compound & symmetry & method & result \\
\hline
InGeP & Cm & DFT (PBEsol) & theoretical electronic band gap 0.00 eV \\
In4AlN3Sb2 & Imm2 & MACE-MPA-0 (machine-learned potential) & formation energy per atom -0.02 eV/atom \\